Task: estimate the r²SCAN result for Clᵢ migration in rutile O₂Sn (path: the lowest for long-range travel along one line, charge +1) (remark: a rival form or path lies close; not checked against measurements).
Answer: E_m(ΔV/V_0 = -1.5%, hydrostatic strain) 0.576 eV, E_m(ΔV/V_0 = +1.5%, hydrostatic strain) 0.579 eV, hopping barrier for (001) biaxial strain of -2% 0.775 eV, hopping barrier for (001) biaxial strain of +2% 0.354 eV, lowest migration barrier over all orientations with uniaxial stress along [100] giving -1% strain 0.588 eV and lowest migration barrier over all orientations with uniaxial stress along [100] giving +1% strain 0.544 eV